First-principles data

Compound & Symmetry & System & Method & Remark & Result \\
\hline
alpha-tin monoxide (102) & P4/nmm & SnO-terminated, with SnO beneath & r2SCAN+rVV10 & - & surface relaxation Δz of the outer Sn atoms (relative to the slab center, outward positive) 0.01 angstrom; surface relaxation Δz of the outer O atoms (relative to the slab center, outward positive) -0.07 angstrom \\
SnY$_2$Se$_4$ (100) & C2/m & terminated by a half layer of Sn, with Se beneath, from the bulk band edges & HSE06 & - & ionization potential (IP) 4.70 eV \\
MnTiSi$_2$ (100) & Pbam & Ti$_3$Si$_2$-terminated, with 2 Si beneath & r2SCAN & - & mean in-plane tensile surface stress 0.6 N/m \\
NiBa$_2$TeO$_6$ (10-14) & R-3m & terminated by a half layer of Ba, with O beneath & r2SCAN+U & - & on-site magnetic moment μ of the outermost Ni atoms 1.51 μB \\
RuCa$_4$O$_6$ (01-12) & R-3c & terminated by a half layer of Ca, with O beneath & r2SCAN & The ionisation energy lies outside the usual range, so it may be wrong & average surface energy 1.42 J m⁻²; empty surface state depth below E$_C$ 0.35 eV; directionally averaged mean tensile surface stress f 1.4 N/m \\
zinc-blende SiGe & F-43m & complex of an As substitutional on Si and a Si vacancy defect, modeled as an ordered alloy & HSE06 & As_Si–v_Si(+1) can rearrange into a lower defect; shallow levels aren't counted & maximum stable defect charge q 1 e \\
La(Cu$_x$Pd$_{1-x}$)$_2$Si$_2$ (x = 0.25) & I4/mmm & random substitutional alloy & r2SCAN & - & average Cu–Si nearest-neighbor distance 2.46 angstrom; average Pd–Si nearest-neighbor distance 2.49 angstrom \\
Hg$_2$P$_2$O$_7$·2H$_2$O & P-1 & - & r2SCAN with HSE06 band edges & only lower bounds & depth of the n-type pinning level below E$_C$ 0.69 eV \\
PdTeO3 & C2/m & - & r2SCAN+rVV10 & - & cell volume per atom 15.2 Å3/atom \\
monoclinic bismuth titanate & - & N substitutional on O, on the 2a site, fractional coordinates 0.36, 0.48, 1.0 & r2SCAN with HSE06 band edges & - & (3+/2+) triple donor level above the valence band 0.89 eV; (3+/2+) triple donor level below the conduction band 2.94 eV \\
HgBaSe$_2$ & Pmc2$_1$ & Se self-interstitial & r2SCAN+rVV10 with HSE06 band edges & further charges may be stable & zero-phonon line for electron capture in charge state +1 1.14 eV; relaxation energy for electron capture in charge state +1 0.34 eV; avg. phonon energy (e⁻ capture at q = +1) 15 meV; HR factor S, lower limit (e⁻ capture, charge state +1) 22.2; classical ΔE$_b$ for nonradiative electron capture at charge +1 0.48 eV; PL peak position for radiative electron capture by the +1 charge state 0.80 eV \\
InLu$_2$ (11-20) & P6$_3$/mmc & InLu2-terminated, with InLu2 beneath & r2SCAN & - & mean in-plane tensile surface stress 1.5 N/m \\
spinel zinc indate & Fd-3m & Zn self-interstitial & HSE06 & further charges may be stable & (2+/+) double donor level above the valence band 2.84 eV; (2+/+) double donor level below the conduction band 0.11 eV; (+/0) donor level above the valence band 2.92 eV; (+/0) donor level below the conduction band 0.03 eV \\
cuprous oxide (Cu$_2$O) & Pn-3m & C substitutional on O & HSE06 & - & zero-phonon line for electron capture in charge state 0 1.13 eV; relaxation energy for electron capture in charge state 0 0.12 eV; avg. phonon energy (e⁻ capture at q = 0) 33 meV; HR factor S, lower limit (e⁻ capture, charge state 0) 3.7; classical ΔE$_b$ for nonradiative electron capture at charge 0 2.15 eV; PL peak position for radiative electron capture by the 0 charge state 1.02 eV \\
MoS0.733Te1.267 & P63/mmc & random alloy & r2SCAN+rVV10 & - & average Mo–S nearest-neighbor distance 2.41 angstrom; average Mo–Te nearest-neighbor distance 2.72 angstrom \\
4H-silicon carbide & P6$_3$mc & O substitutional on C & r2SCAN & - & (2+/+) double donor level above the valence band 1.69 eV; (+/0) donor level above the valence band 1.97 eV \\